DFT results

Task: estimate the PBEsol result for the band of the Si-O stretch of OH bonded to Si (mixed with the bend of OH bonded to Si; motion of the slab's own bonds; 7 modes per cell) at the reacting site before the step O-SiMe3* + Al2Me6 → O-Al2Me5* + SiMe4 (earlier: SiMe3(NMe2) binds at O-H and loses NMe2 as HNMe2) on hydroxylated α-cristobalite SiO2(101) (single silanols, 4.9 OH/nm²) (computational cell 1.6 nm² in area).
Answer: mean bond distance of the stretching bonds 1.641 angstrom